Computed values

cubic LiTiRuP (F-43m, No. 216) by r²SCAN → directionally averaged hole effective mass (harmonic mean) 0.792 m_e
monoclinic Cd3ZnSe3Te (Pm, No. 6) by r²SCAN → directionally averaged hole effective mass (harmonic mean) 0.269 m_e
rhombohedral Pb3Cd2S5 (R-3m, No. 166) by rMS-RPBEl → directionally averaged hole effective mass (harmonic mean) 0.585 m_e
tetragonal SrHgF4 (P4/mmm, No. 123) by PBEsol (remark: doubtful) → directionally averaged hole effective mass (harmonic mean) 2.252 m_e